First-principles data

Bi-V was studied in PW91 (remark: doubtful: it includes the strain energy of another functional's geometry), where its total-energy difference E − E_Cmce equals 55.61 meV atom⁻¹. Ga in Fm-3m was studied in SevenNet-0 (machine-learned potential), where its total-energy difference E − E_Cmce equals 20.27 meV atom⁻¹. Within r2SCAN+rVV10, ZrTe2 in Pa-3, #205 is found to have a total-energy difference E − E_Cmce of 280.7 meV atom⁻¹.